DFT results

DFT-PBEsol run on (101) surface of α-cristobalite SiO₂ with 4.9 Q³ silanols/nm², band of the O-H stretch of OH bonded to Si (the lower in wavenumber of 2 such; one mode per cell) at the reacting site after the step O-SiMe3* + Al2Me6 → O-Al2Me5* + SiMe4 (earlier: SiMe3(NMe2) binds at O-H and loses NMe2 as HNMe2), 1.6 nm² cell (remark: the product may have lower forms) finished: mean bond length ⟨r⟩ of the stretching bonds = 0.974 Å
DFT-PBEsol run on a 2-atom Zn cluster on hydroxylated monoclinic HfO2(-111), with 2.3 terminal OH and 2.3 bridging OH per nm², lowest form found, unreacted with the surface (remark: the same calculation in r2SCAN+rVV10 missed its lab check) finished: cluster binding energy per atom vs. separated adatoms on the surface (positive = bound) = 0.06 eV, single-atom removal energy, referenced to an isolated adatom on the surface = 0.13 eV, energy per atom above the bulk-metal reference = 1.20 eV, E_bind per atom, free-atom reference (positive = stable) = 0.38 eV
RPBE on rescaled rev-vdW-DF2 geometries run on outward C diffusion at the Al-terminated (110) surface of γ-TiAl, indices of the four-atom cell, 1.5 C atoms/nm², from its most stable site 2.15 to 5 Å deep to that up to 2.15 Å deep (remark: not checked against measurements; a whole plane shifted sideways, so it may depend on the slab's size) finished: energy barrier for the entire pathway, neglecting zero-point vibrational energy = 2.28 eV
r2SCAN+rVV10 run on non-polar orthorhombic (Pbcn) HfO2 with Ba on 6.25% of the cation sites and W on 6.25% of the cation sites, stress-free, one quasi-random Hf28Ba2W2O64 cell finished: cell volume normalized per cation site = 36.54 Å3
DFT-r2SCAN run on La- and Ta-codoped o-ZrO₂ (Pca2₁), La at 6.25% and Ta at 6.25% of the cation sublattice, clamped to the polar phase's (001) plane at +2% biaxial strain, in its own lowest orientation, one quasi-random Zr28La2Ta2O64 cell (remark: not checked against measurements) finished: relative energy with respect to the ferroelectric Pca2_1 film = -9.7 meV per formula unit
r2SCAN+rVV10 run on amorphous InGaZnO₄ surface model (OH coverage = 6.9 nm⁻²), band of the O-H stretch of weakly hydrogen-bonded OH bonded to Ga (one mode per cell) at the reacting site before the step O-H* + SiH3(NiPr2) → O-SiH3* + HNiPr2, 1.2 nm² cell (remark: one small patch, and a learned potential made the glass) finished: mean bond length ⟨r⟩ of the stretching bonds = 0.969 Å, k_∥ (Cartesian, interatomic, along the bond) = 47.1 eV/Å², H-bond contact distance between H and O = 2.21 Å
transition-state theory with Eckart tunneling on PBE0-D3(BJ)//ωB97X-D3(BJ) run on gas-phase abstraction Co(EtCp)2 + CH3 → Co(cyclo[C(CH2CH2)CHCHCHCH])(EtCp) + CH4 (remark: not checked against measurements) finished: log10 k at 100 °C (high-pressure limit, k in cm³ molecule⁻¹ s⁻¹) = -17.9, log10 k at 200 °C (high-pressure limit, k in cm³ molecule⁻¹ s⁻¹) = -17.1, log10 k at 300 °C (high-pressure limit, k in cm³ molecule⁻¹ s⁻¹) = -16.5, log10 k at 400 °C (high-pressure limit, k in cm³ molecule⁻¹ s⁻¹) = -16.0
ωB97M-V/C-PCM//B3LYP-D4 run on HF/HCl-mediated aqueous cleavage of the B-O bond, borosilicate glass cluster model B(OH)F-OSi(OH)₃, 3 further explicit waters, etchant at 1 mol/L, its parts already together, associative path (remark: this method missed its lab check) finished: relative Gibbs energy of the pre-reactive complex (25 °C, separated reactants as zero) = 21.5 kJ/mol, ΔG at 25 °C from the separated reactants to the first transition state (B–F bond formation with hydrogen transfer) = 31.5 kJ/mol, relative free energy ΔG of the adduct IM1 at 25 °C (separated reactants taken as zero) = 4.6 kJ/mol, G(INT2, adduct) − G(separated reactants) at 25 °C = 2.3 kJ/mol, Gibbs free energy of the product complex relative to the separated reactants at 25 °C = 2.6 kJ/mol